HSE06 on r2SCAN geometries run on amorphous In2O3, O atom (bonded to 4 In; 3.42 Å from the defect) at interstitial H (charge +1; as a hydroxyl; nearest metals In at 2.6 Å, In at 2.6 Å, In at 2.8 Å, In at 2.8 Å and In at 3.5 Å) (remark: such values missed their lab check; a learned potential made the glass) finished: quadrupole coupling C_Q of ¹⁷O = -2.08 MHz
LAK on r2SCAN geometries run on In-Ga-O in the amorphous phase (In:Ga at. ratio 3:1), O atom (bonded to 2 In and 2 Ga; 3.59 Å from the defect) at an O vacancy holding one H (charge +1; as H on metal; the missing O was bonded to 3 In and 1 Ga; nearest metals Ga at 1.8 Å, In at 2.3 Å, In at 2.4 Å, In at 2.8 Å and In at 3.7 Å) (remark: such values missed their lab check; a learned potential made the glass) finished: quadrupole coupling C_Q of ¹⁷O = 1.93 MHz
LAK on r2SCAN geometries run on amorphous InGaZnO4 of low density (5.53 g/cm³), O atom (bonded to 1 In, 1 Ga and 1 Zn; 3.19 Å from the defect) at interstitial H (charge +1; as a hydroxyl; nearest metals Zn at 2.5 Å, In at 2.6 Å, In at 2.6 Å, In at 2.7 Å and Ga at 2.9 Å) (remark: such values missed their lab check; a learned potential made the glass) finished: quadrupole coupling C_Q of ¹⁷O = 5.14 MHz
HSE06 on r2SCAN geometries run on amorphous In-Ga-Zn oxide (In:Ga:Zn = 3:1:2), O atom (bonded to 3 In and 1 Zn; 2.26 Å from the defect) at interstitial H (charge -1; as a hydroxyl; nearest metals Zn at 2.3 Å, In at 2.4 Å, In at 2.7 Å, In at 2.8 Å and In at 3.0 Å) (remark: such values missed their lab check; a learned potential made the glass; metals trap two of the electrons, and in HSE06 such forms are almost never as stable as charge +1; includes a lasting rearrangement of the glass) finished: quadrupole coupling C_Q of ¹⁷O = 1.17 MHz
r²SCAN run on amorphous-phase Ga2O3, O atom (bonded to 3 Ga; 2.63 Å from the defect) at interstitial H (charge -1; as H on metal; nearest metals Ga at 1.6 Å, Ga at 2.1 Å, Ga at 2.8 Å, Ga at 2.8 Å and Ga at 3.5 Å) (remark: such values missed their lab check; a learned potential made the glass; usually not the lowest form at this charge) finished: quadrupole coupling C_Q of ¹⁷O = 6.54 MHz, field-gradient asymmetry η = 0.07
r2SCAN with semicore states run on amorphous multicomponent oxide with In, Ga and Zn cations in a mole ratio of 2:1:1, O atom (bonded to 2 In and 1 Ga at 1.81 to 2.22 Å), undefected host, quenched structure no. 4 (remark: such values missed their lab check; a learned potential made the glass) finished: quadrupole coupling C_Q of ¹⁷O = 4.80 MHz
HSE06 on r2SCAN geometries run on amorphous multicomponent oxide with In, Ga and Zn cations in a mole ratio of 1:2:1, O atom (bonded to 1 In and 2 Ga; 3.74 Å from the defect) at an O vacancy (charge +2; the missing O was bonded to 2 Ga and 1 Zn; nearest metals Zn at 2.1 Å, Ga at 2.7 Å, Ga at 2.9 Å, Ga at 3.3 Å and Ga at 3.3 Å) (remark: such values missed their lab check; a learned potential made the glass; includes a lasting rearrangement of the glass) finished: quadrupole coupling C_Q of ¹⁷O = 5.86 MHz
HSE06 on r2SCAN geometries run on amorphous multicomponent oxide with In, Ga and Zn cations in a mole ratio of 4:2:3, O atom (bonded to 2 In and 2 Zn; 2.97 Å from the defect) at an O vacancy (charge 0; the missing O was bonded to 2 In, 1 Ga and 1 Zn; nearest metals In at 1.7 Å, Zn at 1.9 Å, In at 2.5 Å, Ga at 2.6 Å and Zn at 3.5 Å) (remark: such values missed their lab check; a learned potential made the glass; it may ionize in a larger cell) finished: quadrupole coupling C_Q of ¹⁷O = -2.57 MHz
HSE06 on r2SCAN geometries run on amorphous multicomponent oxide with In, Ga and Zn cations in a mole ratio of 1:1:4, O atom (bonded to 1 In and 3 Zn; 3.00 Å from the defect) at interstitial H (charge -1; as H on metal; nearest metals Zn at 1.7 Å, In at 1.8 Å, Zn at 2.6 Å, Ga at 3.2 Å and Zn at 3.2 Å) (remark: such values missed their lab check; a learned potential made the glass; usually not the lowest form at this charge) finished: quadrupole coupling C_Q of ¹⁷O = 1.18 MHz
HSE06 on r2SCAN geometries run on In-Zn-O in the amorphous phase (In:Zn at. ratio 1:3), O atom (bonded to 1 In and 3 Zn at 1.94 to 2.19 Å), undefected host, quenched structure no. 3 (remark: such values missed their lab check; a learned potential made the glass; the sign means little, as η is near 1) finished: quadrupole coupling C_Q of ¹⁷O = 1.08 MHz
HSE06 on r2SCAN geometries run on amorphous multicomponent oxide with In, Ga and Zn cations in a mole ratio of 5:1:3, O atom (bonded to 2 In and 2 Zn; 3.61 Å from the defect) at an O vacancy holding two H (charge +2; as one H on metal and a hydroxyl; the missing O was bonded to 3 In and 1 Zn; nearest metals In at 2.0 Å, In at 2.5 Å, In at 2.6 Å, Zn at 2.6 Å and In at 3.6 Å) (remark: such values missed their lab check; a learned potential made the glass) finished: quadrupole coupling C_Q of ¹⁷O = 2.68 MHz
LAK on r2SCAN geometries run on In-Zn-O in the amorphous phase (In:Zn at. ratio 5:1), O atom (bonded to 3 In; 2.99 Å from the defect) at interstitial H (charge -1; as H on metal; nearest metals In at 1.9 Å, In at 1.9 Å, Zn at 2.8 Å, Zn at 2.9 Å and In at 3.1 Å) (remark: such values missed their lab check; a learned potential made the glass; usually not the lowest form at this charge; includes a lasting rearrangement of the glass) finished: quadrupole coupling C_Q of ¹⁷O = 5.22 MHz
LAK on r2SCAN geometries run on amorphous In-Ga-Zn oxide (In:Ga:Zn = 10:1:1), O atom (bonded to 4 In; 2.77 Å from the defect) at an O vacancy (charge +2; the missing O was bonded to 2 In, 1 Ga and 1 Zn; nearest metals Zn at 1.9 Å, In at 2.3 Å, In at 2.5 Å, Ga at 2.5 Å and Ga at 3.6 Å) (remark: such values missed their lab check; a learned potential made the glass) finished: quadrupole coupling C_Q of ¹⁷O = 1.65 MHz
r2SCAN with semicore states run on Ga-Zn-O in the amorphous phase (Ga:Zn at. ratio 1:5), O atom (bonded to 1 Ga and 2 Zn at 1.79 to 1.93 Å), undefected host, quenched structure no. 2 (remark: such values missed their lab check; a learned potential made the glass) finished: quadrupole coupling C_Q of ¹⁷O = -3.61 MHz
r²SCAN run on amorphous multicomponent oxide with In, Ga and Zn cations in a mole ratio of 1:3:6, O atom (bonded to 4 Zn; 3.65 Å from the defect) at an O vacancy holding one H (charge -1; as H on metal; the missing O was bonded to 1 Ga and 3 Zn; nearest metals Ga at 1.8 Å, Zn at 1.9 Å, Zn at 2.2 Å, Zn at 2.6 Å and Zn at 3.3 Å) (remark: such values missed their lab check; a learned potential made the glass; metals trap two of the electrons, and in HSE06 such forms are almost never as stable as charge +1) finished: quadrupole coupling C_Q of ¹⁷O = 2.44 MHz, field-gradient asymmetry η = 0.77
LAK on r2SCAN geometries run on amorphous multicomponent oxide with In, Ga and Zn cations in a mole ratio of 2:1:2, O atom (bonded to 1 In and 2 Zn at 1.86 to 2.13 Å), undefected host, quenched structure no. 4 (remark: such values missed their lab check; a learned potential made the glass) finished: quadrupole coupling C_Q of ¹⁷O = -3.20 MHz
r²SCAN run on amorphous multicomponent oxide with In, Ga and Zn cations in a mole ratio of 5:1:6, O atom (bonded to 4 Zn; 3.46 Å from the defect) at an O vacancy (charge +2; the missing O was bonded to 2 In and 1 Zn; nearest metals Zn at 2.1 Å, In at 2.4 Å, In at 2.4 Å, Zn at 3.0 Å and In at 3.3 Å) (remark: such values missed their lab check; a learned potential made the glass; includes a lasting rearrangement of the glass) finished: quadrupole coupling C_Q of ¹⁷O = 1.41 MHz, field-gradient asymmetry η = 0.73
HSE06 on r2SCAN geometries run on amorphous In-Ga-Zn oxide (In:Ga:Zn = 3:1:1), O atom (bonded to 4 In; 3.22 Å from the defect) at an O vacancy holding two H (charge +2; as one H on metal and a hydroxyl; the missing O was bonded to 3 In; nearest metals In at 1.8 Å, In at 2.5 Å, In at 2.7 Å, Zn at 3.3 Å and In at 3.5 Å) (remark: such values missed their lab check; a learned potential made the glass) finished: quadrupole coupling C_Q of ¹⁷O = -2.07 MHz
r²SCAN run on Ga-Zn-O in the amorphous phase (Ga:Zn at. ratio 5:1), O atom (neighbours Ga at 1.88 Å (which has 4 O), Ga at 1.98 Å (4 O), Ga at 2.05 Å (5 O), Zn at 2.15 Å (4 O); 3.74 Å from the defect) at an O vacancy holding one H (charge -1; as H on metal; the missing O was bonded to 3 Ga; nearest metals Ga at 1.3 Å, Ga at 2.0 Å, Ga at 2.4 Å, Ga at 3.0 Å and Ga at 3.5 Å) (remark: such values missed their lab check; a learned potential made the glass; metals trap two of the electrons, and in HSE06 such forms are almost never as stable as charge +1) finished: quadrupole coupling C_Q of ¹⁷O = 2.12 MHz, field-gradient asymmetry η = 0.66
HSE06 on r2SCAN geometries run on In-Ga-O in the amorphous phase (In:Ga at. ratio 1:1), O atom (bonded to 2 In and 1 Ga; 2.53 Å from the defect) at interstitial H (charge -1; as H on metal; nearest metals Ga at 1.8 Å, In at 2.0 Å, In at 2.7 Å, In at 3.1 Å and In at 3.4 Å) (remark: such values missed their lab check; a learned potential made the glass; usually not the lowest form at this charge; includes a lasting rearrangement of the glass) finished: quadrupole coupling C_Q of ¹⁷O = 5.13 MHz
LAK on r2SCAN geometries run on amorphous Ga-Zn oxide (Ga:Zn = 1:2), O atom (bonded to 1 Ga and 3 Zn; 3.40 Å from the defect) at interstitial H (charge -1; as a hydroxyl; nearest metals Zn at 2.3 Å, Zn at 2.4 Å, Ga at 2.6 Å, Ga at 2.6 Å and Ga at 2.9 Å) (remark: such values missed their lab check; a learned potential made the glass; metals trap two of the electrons, and in HSE06 such forms are almost never as stable as charge +1) finished: quadrupole coupling C_Q of ¹⁷O = 1.92 MHz
HSE06 on r2SCAN geometries run on In-Zn-O in the amorphous phase (In:Zn at. ratio 1:1), O atom (bonded to 1 In and 3 Zn; 3.51 Å from the defect) at interstitial H (charge -1; as a hydroxyl; nearest metals In at 2.3 Å, In at 2.7 Å, Zn at 2.8 Å, In at 2.8 Å and Zn at 3.0 Å) (remark: such values missed their lab check; a learned potential made the glass; it may ionize in a larger cell; metals trap two of the electrons, and in HSE06 such forms are almost never as stable as charge +1; includes a lasting rearrangement of the glass) finished: quadrupole coupling C_Q of ¹⁷O = 1.85 MHz
HSE06 on r2SCAN geometries run on amorphous In-Ga-Zn oxide (In:Ga:Zn = 4:1:1), O atom (bonded to 3 In; 3.81 Å from the defect) at an O vacancy holding one H (charge +1; as H on metal; the missing O was bonded to 4 In; nearest metals In at 2.0 Å, In at 2.1 Å, In at 2.2 Å, In at 2.8 Å and In at 3.7 Å) (remark: such values missed their lab check; a learned potential made the glass) finished: quadrupole coupling C_Q of ¹⁷O = 5.05 MHz
r2SCAN with semicore states run on In-Ga-O in the amorphous phase (In:Ga at. ratio 2:1), O atom (bonded to 3 In and 1 Ga at 1.88 to 2.26 Å), undefected host, quenched structure no. 2 (remark: such values missed their lab check; a learned potential made the glass) finished: quadrupole coupling C_Q of ¹⁷O = -1.95 MHz